compound & space group & method & remark & formation energy referenced to the C2/m phases of Co$_{3}$Ge$_{4}$ and Co$_{3}$Si$_{4}$ [meV/atom] \\
\hline
monoclinic Co3 Ge3 Si1 & Cm & RPA@r2SCAN & doubtful: the cell and its end members may not have kept one structure & 7.175 \\
Co3Si3Ge & Cm & RPA@r2SCAN & doubtful: the cell and its end members may not have kept one structure & 2.837 \\
monoclinic Co3 Ge2 Si2 & Cm & r2SCAN & doubtful: the cell and its end members may not have kept one structure & 14.64 \\